Simulation summary

formula; case; method; Si(central)–N(leaving) bond length [Å]; silicon–oxygen distance in the new bond [Å]; ∠(new bond, bond to LG) [°]
initial intermediate in the aqueous NH3-mediated hydrolysis of the Si-N linkage in Si(NHSiH3)2(NH2)-NHSiH3 (a molecular model of silicon nitride); "3 further explicit waters, etchant at 1 mol/L, associative path; at this point: adduct"; B3LYP-D4/C-PCM; 1.764; 1.879; 88